Computed values

Compound & System & Functional & Remark & Average adatom–adatom binding energy per atom of the cluster, isolated-adatom reference (positive = attractive) [eV] \\
\hline
a 6-atom Ta cluster on Si(111), with one CH3 on each top Si atom & lowest form found, unreacted with the surface & HSE06+D3(BJ)//r2SCAN+rVV10 & the same calculation in r2SCAN+rVV10 missed its lab check; may include a change of the surface itself; rests on an intact structure that is metastable against reacting with the surface & 4.23 \\